When free carriers (electrons) in B6C in No. 166 is calculated with HSE06+SOC, the highest power factor over relaxation time (300 K) is 6.0 ×10¹⁰ W/(m K² s), the highest power factor over relaxation time (600 K) is 11 ×10¹⁰ W/(m K² s) and the highest power factor over relaxation time (900 K) is 15 ×10¹⁰ W/(m K² s). We ran HSE06+SOC on free carriers (electrons) in strontium peroxide in No. 139 and found that its highest power factor over relaxation time (with a coefficient of at least 100 microvolt per K, 900 K) is 26 ×10¹⁰ W/(m K² s). We ran r2SCAN+SOC on free carriers (electrons) in Ge2As2Te5 in No. 164 (remark: The undoped crystal's own electrons and holes change the coefficient by 10 μV/K or more up to 10¹⁸ per cm³ at 300 K, up to 10¹⁹ at 600 K and up to 10²⁰ at 900 K, and the second set's often at heavier doping and lower temperature too. Those values, of which some even have their sign reversed, hang on the gap, and on giving electrons and holes the same relaxation time. r2SCAN usually makes a gap too narrow. HSE06 gives these bands a gap of 0.37 eV) and found that its highest power factor over relaxation time (300 K) is 40 ×10¹⁰ W/(m K² s), its highest power factor over relaxation time (600 K) is 110 ×10¹⁰ W/(m K² s) and its highest power factor over relaxation time (900 K) is 180 ×10¹⁰ W/(m K² s). When p-type carriers in sodium aluminium diphosphate in No. 14 is calculated with r2SCAN+SOC, the highest power factor over relaxation time (600 K) is 13 ×10¹⁰ W/(m K² s) and the highest power factor over relaxation time (900 K) is 14 ×10¹⁰ W/(m K² s). We ran HSE06+SOC on free carriers (electrons) in anti-K2NiF4-type Bi2Ba4O and found that its highest power factor over relaxation time (900 K) is 19 ×10¹⁰ W/(m K² s). We ran HSE06+SOC on p-type carriers in 21R-silicon carbide and found that its highest power factor over relaxation time (900 K) is 58 ×10¹⁰ W/(m K² s). When holes in GaH2P3O10·2H2O in P2/c is calculated with HSE06+SOC (remark: The holes are so heavy that they may hop rather than move in bands, which the calculation assumes), the highest power factor over relaxation time (600 K) is 8.3 ×10¹⁰ W/(m K² s) and the highest power factor over relaxation time (900 K) is 8.5 ×10¹⁰ W/(m K² s). We ran HSE06+SOC on p-type carriers in aluminum monoselenide in No. 194 and found that its highest power factor over relaxation time (600 K) is 21 ×10¹⁰ W/(m K² s) and its highest power factor over relaxation time (900 K) is 33 ×10¹⁰ W/(m K² s). We ran HSE06+SOC on p-type carriers in CaSr2S3 in No. 164 and found that its highest power factor over relaxation time (600 K) is 27 ×10¹⁰ W/(m K² s) and its highest power factor over relaxation time (900 K) is 47 ×10¹⁰ W/(m K² s). We ran r2SCAN+SOC on free carriers (electrons) in SnNS in No. 14 and found that its highest power factor over relaxation time (with a coefficient of at least 100 microvolt per K, 600 K) is 58 ×10¹⁰ W/(m K² s). We ran HSE06+SOC on p-type carriers in alpha-vanadium(V) oxide and found that its highest power factor over relaxation time (900 K) is 55 ×10¹⁰ W/(m K² s). When free carriers (electrons) in BiAsTeSe2 in No. 160 is calculated with r2SCAN+SOC (remark: The undoped crystal's own electrons and holes change the coefficient by 10 μV/K or more up to 10¹⁹ per cm³ at 600 K and up to 10¹⁹ at 900 K, and the second set's often at heavier doping and lower temperature too. Those values hang on the gap, and on giving electrons and holes the same relaxation time. r2SCAN usually makes a gap too narrow. HSE06 gives these bands a gap of 0.24 eV), the highest power factor over relaxation time (with a coefficient of at least 100 microvolt per K, 900 K) is 32 ×10¹⁰ W/(m K² s). When p-type carriers in Ag4TeO5 in No. 87 is calculated with HSE06+SOC, the highest power factor over relaxation time (300 K) is 25 ×10¹⁰ W/(m K² s), the highest power factor over relaxation time (600 K) is 31 ×10¹⁰ W/(m K² s) and the highest power factor over relaxation time (900 K) is 33 ×10¹⁰ W/(m K² s). We ran HSE06+SOC on p-type carriers in lithium triniobate in No. 14 and found that its highest power factor over relaxation time (300 K) is 6.3 ×10¹⁰ W/(m K² s) and its highest power factor over relaxation time (600 K) is 8.0 ×10¹⁰ W/(m K² s). We ran r2SCAN+SOC on p-type carriers in strontium orthogermanate in No. 14 (remark: The holes are so heavy that they may hop rather than move in bands, which the calculation assumes) and found that its highest power factor over relaxation time (900 K) is 8.2 ×10¹⁰ W/(m K² s). When free carriers (electrons) in barium pyrovanadate in No. 2 is calculated with HSE06+SOC (remark: The electrons are so heavy that they may hop rather than move in bands, which the calculation assumes), the highest power factor over relaxation time (300 K) is 4.4 ×10¹⁰ W/(m K² s), the highest power factor over relaxation time (600 K) is 4.5 ×10¹⁰ W/(m K² s) and the highest power factor over relaxation time (900 K) is 4.0 ×10¹⁰ W/(m K² s).